First-principles data

With r2SCAN meta-GGA, we obtain for the Pt interstitial in alpha-Al2O3 (net magnetization 0 μB (q = +4), 1 μB (q = +3)) (remark: the same atoms are lower as another defect; an unsure charge correction; such values missed their lab check) an emission FWHM at 0 K for electron capture in charge state +4 of 0.85 eV.
With HSE06 hybrid DFT, we obtain for substitutional Mo on the Si site in 3C-CSi (space group F-43m) (net magnetization 0 μB (q = +2), 1 μB (q = +1)) (remark: such values missed their lab check) an emission FWHM at 0 K for electron capture in charge state +2 of 0.40 eV.